Task: estimate the r²SCAN+U result for Fe3V2W(PO4)6 in R3, no. 146.
Answer: E(VB) − E(VB−1) in the spin channel of the valence-band maximum 0.00 eV and ΔE to VB top of opposite spin 0.35 eV

Task: estimate the DFT (r2SCAN) result for the lithium cobalt germanide LiCo6Ge6 in P6/mmm, no. 191.
Answer: Co–Ge nearest-neighbor distance 2.38 Å and Li–Ge nearest-neighbor distance 2.50 Å

Q: What does r²SCAN+rVV10 shifted to the HSE06 gap give for 1T-SnSe2 in P-3m1, no. 164?
A: The calculated excess of the optical onset over the energy gap is 0.56 eV, the energy at which direct absorption first reaches 10 per micrometre is 2.14 eV, the direct absorption coefficient at 589 nm is 8.5 per μm and the ideal solar cell efficiency for a 0.5 μm thick absorber with direct absorption only is 16.2 %.

Task: estimate the r²SCAN with spin–orbit coupling result for NaHgBrF2 in P2_1/m, no. 11.
Answer: SOC-induced valence-band spin splitting 0.00 meV, valence-band spin-splitting coefficient α 0.00 eV Å, magnitude of the conduction-band spin splitting 0.00 meV and spin-splitting parameter α of the conduction band 0.00 eV Å

Task: estimate the DFT (r2SCAN) result for the calcium platinum phosphide Ca2Pt2P in C2/c, no. 15.
Answer: elastic stiffness C46 9.3 GPa

Task: estimate the DFT (r2SCAN) result for RbKCdF4 in I4mm.
Answer: hull distance 20 meV atom⁻¹, cohesive energy (E_coh) 3.64 eV atom⁻¹ and crystallographic density Dx 3.97 g cm⁻³

Q: What does r²SCAN shifted to the HSE06 gap give for Li4PtGeO6 in C2?
A: The refractive index in the long-wavelength limit is 2.03, the ε∞ is 4.11, the refractive index n (λ = 589 nm) is 2.08, the static electronic birefringence is 0.128, the double refraction for 589 nm light is 0.144 and the Abbe coefficient is 30.

Task: estimate the hybrid DFT (HSE06) result for the francium vanadium arsenide Fr2VAs2 in Ibam, no. 72.
Answer: calculated minimum direct band gap 0.87 eV and calculated Eg (with SOC) 0.90 eV